Calculated properties

## Sc8Se6TeS5 [P2/m]
vdW-DF-cx results
remark: doubtful: it includes the strain energy of another functional's geometry
mixing enthalpy with respect to R-3m Sc4Se3Te3 and R-3m Sc4Se3S3: 23.12 meV atom⁻¹

## Sc8Se6Te3S3 [P2/m, no. 10]
vdW-DF-cx results
remark: doubtful: it includes the strain energy of another functional's geometry
mixing enthalpy with respect to R-3m Sc4Se3Te3 and R-3m Sc4Se3S3: 21.79 meV atom⁻¹